* As2B5P3 (R3m, #160), -1.5% axial strain in the [0001] direction: PBEsol static ε_r 9.7
* ScInN2 (P-6m2), +3.6% uniaxial strain along [0001]: PBEsol wavenumber of the lowest-lying optical phonon at the Brillouin zone centre (negative if imaginary) -124.2 cm-1
* AlBiNb6 (Pm-3, #200): WC DOS within ~0.2 eV of E_F 1.289 states/eV per atom
* TaTe8W (P422, #89), -1.5% [001] uniaxial strain, lateral dimensions fixed: PBE avg. NN distance r_NN 2.843 Å, shortest Ta nearest-neighbour distance 2.882 Å, longest Ta bond length in the first coordination shell 2.882 Å
* Rb2KInF6 (Fm-3m), +2.4% biaxial strain in the (001) plane: PBEsol CBM effective mass 0.55 m0
* tetragonal BaTiO3 (P4mm), -1.5% uniaxial strain along [001]: rigid-ion Morse (force field) (remark: doubtful) strain energy per atom 1.230 meV per atom, stress along the uniaxial loading direction (positive for tension) -2.090 GPa
* ordered Hf0.25Ti0.75O2 (C2/m, #12), +1.6% axial strain in the [001] direction: PBE strain energy per atom 1.306 meV per atom, stress along the uniaxial loading direction (positive for tension) 2.366 GPa
* GaIn3Se3Te (P3m1, #156), +2% axial strain in the [0001] direction: PBE+D3(BJ) V/N 30.1 Å^3/atom
* SSeTeZn3 (Cm, #8), -0.8% axial strain in the [010] direction: PBE longest Zn bond length in the first coordination shell 2.653 Å, average transverse strain 0.222 %
* Br3Cl3Cs2Pb2 (Pmmm, #47): PBEsol wavenumber of the lowest-lying optical phonon at the Brillouin zone centre (negative if imaginary) -30.33 cm-1
* F5Sb (P63/mmc, #194): optB88-vdW CBM effective mass 0.73 m0
* ordered Mg0.6Zn0.4O (I4/mmm, #139), at p = 5 GPa: rigid-ion Morse (force field) V/N 9.1 Å^3/atom
* hexagonal perovskite Cl3NiRb, (0001) plane strained biaxially by -2.25%, remaining dimensions unchanged: PBE (remark: doubtful) CBM effective mass 3.01 m0
* MoS2, 2D slab, -1% in-plane biaxial strain: PBEsol avg. NN distance r_NN 2.392 Å, out-of-plane distance between the outermost atoms 3.467 Å, shortest S nearest-neighbour distance 2.367 Å, longest S bond length in the first coordination shell 2.477 Å
* CuPt-ordered InGaP2 (R3m), +1.5% biaxial strain in the (0001) plane, other dimensions held: PBE CBM effective mass 0.05 m0 [experimental value: InGaP2 (partially ordered, R3m): electron mass = 0.08 m_e (film, from linear shift of interface free-electron to acceptor line in GaAs/InGaP2 heterostructure, magneto-photoluminescence)]
* C4NbTaVZr (R3m, #160), +2% (0001) biaxial strain: PBEsol DOS at E_F 0.457 states/eV per atom, strain energy per atom 15.31 meV per atom, half-trace of the in-plane stress tensor (compression negative) 10.86 GPa